First-principles data

Calculations on Co on Sr's site in cubic SrTiO3 (Pm-3m) with DFT (r2SCAN) yield a Bader charge of the Co atom (defect charge +3) of 1.68 e, a Bader charge of the Co atom (defect charge 0) of 1.34 e and a Bader charge of the Co atom (defect charge -1) of 0.98 e.
Calculations on Co on Al's site in InAl3As4 (P-43m) (an ordered alloy) with DFT (r2SCAN) (remark: this charge state isn't settled) yield a Bader charge of the Co atom (defect charge 0) of 0.52 e.
With r2SCAN+rVV10, we obtain for a top Co atom (originally bonded to 5 O) carrying 2 Cl and 1 CO (the surface has 2 H on its O atoms) on bare (100) facet of CoO (surface unit cell of 1.42 nm²) (remark: a state may be metastable; another spin state is close in energy; its electronic state is in doubt) a Bader charge of the Co atom of 0.93 e, a total Bader charge of the ligands of -1.69 e, an outward displacement of the Co atom of 2.07 Å, a length of the Co atom's shortest bond to the surface of 2.06 Å and a number of the Co atom's remaining bonds to the surface of 1.
With DFT (r2SCAN), we obtain for Zn-site Co in MgZnO$_{2}$ (Pmc2$_{1}$, no. 26) (atomically ordered alloy) a Bader charge of the Co atom (defect charge +2) of 1.74 e, a Bader charge of the Co atom (defect charge +1) of 1.59 e and a Bader charge of the Co atom (defect charge 0) of 1.26 e.